Computed values

Crystal & Space group & Case & Method & Remark & Result \\
\hline
CuAu-ordered InCuS₂ & P-4m2 & substitutional nitrogen impurity at the sulfur site, in the growth environment that most promotes this defect & r2SCAN with HSE06 band edges & - & formation energy ΔE_f with the Fermi level at the center of the bandgap 2.60 eV \\
tetragonal silver magnesium aluminum sulfide AgMg₂AlS₄ & I-42m & (101) facet, outermost layer half a layer of Ag, subsurface S & r²SCAN & - & computed energy gap at the surface 2.57 eV \\
ReO3-type FeF₃ & Pm-3m & (110) facet, outermost layer half a layer of FeF, subsurface 2 F, from the bulk band edges & r2SCAN+U & - & E_vac − E_CBM 6.54 eV \\
cubic tantalum aluminum carbide Ta₃Al₂C & P4₁32 & neutral aluminum vacancy, Al-rich conditions & r²SCAN & - & E_f 2.48 eV \\
Mo₀.₂₃₈Cr₀.₇₆₂Si₂ & P6₂22 & substitutionally disordered alloy & HSE06 & - & computed band gap 1.19 eV \\
orthorhombic strontium magnesium silicide SrMgSi & Pnma & magnesium interstitial & DD-RSH-CAM & further charges may be stable & trap level E_t − E_v (2+/+) 0.24 eV; trap depth E_c − E_t (2+/+) 0.03 eV; trap level E_t − E_v (+/0) 0.27 eV; donor ionization energy (+/0) 0.00 eV \\
YbSb2S4 & Pnma & (100) surface, ending in S over YbS and Sb & r²SCAN & - & magnetic moment within the atomic spheres of the uppermost Yb atoms 0.52 μ_B \\
Mg2Si2As3P & C2 & (110) surface, ending in half a plane of As over Mg, from the bulk band edges & HSE06 & - & VBM depth below vacuum 5.18 eV \\